Simulation summary

We ran HISS on an N dangling bond (backed by two Si) near the interface of Si2N2O on Si(001) (4.7 Å into the amorphous Si2N2O from interface 2, total charge 0, reaction: N• + H2 → N-H + H) (remark: one path at one site in one model; the released atom ends up bonded, not free; not checked against measurements) and found that its energy of the final state relative to the neutral dangling bond alone and H2 in the gas is -0.32 eV. We ran LC-ωPBE on a near-interface N-Ga3 dangling bond for HfO2 on GaN(0001) (1.2 Å into the GaN from interface 2, the N face, (000-1), of GaN against HfO2, total charge 0, reaction: N• + H2 → N-H + H) (remark: one path at one site in one model; the released atom ends up bonded, not free; the products have a lower arrangement; not checked against measurements) and found that its energy of the final state relative to the neutral dangling bond alone and H2 in the gas is -1.33 eV. We ran r2SCAN+rVV10 on a dangling bond on Si bonded to two C and one O, near the interface between SiO2 and the underlying 3C-SiC(001) (0.7 Å into the 3C-SiC from interface 1, total charge 0, reaction: Si• + H2 → Si-H + H) (remark: one path at one site in one model; the end is hardly a minimum; the same calculation in HSE06 missed its lab check) and found that its energy of the final state relative to the neutral dangling bond alone and H2 in the gas is 0.81 eV.